DFT results

According to DD-r²SCAN, Sc on Hf's site in HfO2 in Pca21 (net spin 1 μB at charge 0 and 0 μB at charge -1) (remark: the same atoms are lower as another defect; from an extrapolated curve; such barriers missed their lab check, and real ones can be far lower) has a classical hole capture barrier at charge -1 from the configuration coordinate diagram of 0.00 eV and an activation barrier for capture of a hole at charge -1, Marcus model of 0.00 eV.
At the r²SCAN-D4/SMD//B3LYP-D4 level, HF2⁻ attack on a Si(OH)2F-OSi(OH)3 cluster representing SiO2 with Si–O bond rupture in aqueous medium (6 further explicit waters, etchant at 1 mol/L, associative path) (remark: this method missed its lab check; the change with temperature is unreliable) shows a per-bond log10 TST rate (rate in s⁻¹) for 1 M etchant at T = 80 °C of 6.5.